Simulation summary

compound & symmetry & method & shortest Ti–Ni distance [angstrom] & shortest In–In bond length [angstrom] \\
\hline
TiNiIn & P6$_{3}$/mmc, hexagonal & r2SCAN meta-GGA & 2.52 & 2.84 \\